[the study of adsorption in HSE06+D4 (starting from r2SCAN+rVV10's structures)] ZnBeTe₂ (010) surface (Pna2₁): adsorption energy of CO by HSE06+D4 = -0.79 eV
[the study of adsorption in HSE06+D4 (starting from r2SCAN's structures)] AgCuSiSe3 (Cc), (010) surface, slab: large: adsorption energy of CO by HSE06+D4 = -0.57 eV
[the study of adsorption in HSE06+D4 (starting from r2SCAN's structures)] SmTaON₂ (100) surface (P2₁2₁2₁): adsorption energy of CO by HSE06+D4 = -1.70 eV
[the study of adsorption in HSE06+D4 (starting from r2SCAN+rVV10's structures)] PdAlGe2Ir2Te3 (P21/c), (100) surface, slab: large: adsorption energy of CO by HSE06+D4 = -0.74 eV
[the study of adsorption in HSE06+D4 (starting from r2SCAN+rVV10's structures)] TlSc₃S₅ (100) surface (P2₁/m): adsorption energy of CO by HSE06+D4 = -0.56 eV
[the study of adsorption in HSE06+D4 (starting from r2SCAN's structures)] chalcopyrite BeGeP₂ (110) surface, slab: large: adsorption energy of CO by HSE06+D4 = -0.84 eV
[the study of adsorption in HSE06+D4 (starting from r2SCAN's structures)] Zn3TeS2 (Cc), (010) surface: adsorption energy of CO by HSE06+D4 = -0.37 eV
[the study of adsorption in HSE06+D4 (starting from r2SCAN+rVV10's structures)] chalcopyrite CuGaSe2 (I-42d), (110) surface, slab: large: adsorption energy of CO by HSE06+D4 = -0.66 eV
[the study of adsorption in HSE06+D4 (starting from r2SCAN+rVV10's structures)] roquesite (CuInS₂), (110) slab, slab: large: adsorption energy of CO by HSE06+D4 = -0.60 eV